Calculated properties

Task: estimate the DD-PBE0 on HSE06 geometries result for carbon on the oxygen site in monoclinic O2Zr (charge +2, spin 1, on the O site with 3 Zr at a mean 2.09 Å, about C1 symmetry, nucleus: Zr with 6 O at 2.09 to 2.26 Å and 1 C at 2.37 Å, 2.37 Å from the atom with the most spin) (remark: this charge is never the stable one; the ground state is unsure).
Answer: e²qQ/h (⁹¹Zr) -35.9 MHz and site spin magnetisation (Voronoi-cell integration) 0.082 electrons